DFT results

DFT (PBEsol) run on CoCs2H6K in Fm-3m finished: VRH Poisson's ratio = 0.267, longitudinal sound speed in the polycrystalline material = 3.307 km s⁻¹, polycrystalline shear wave velocity = 1.864 km s⁻¹, Debye temperature derived from elastic moduli = 246.9 K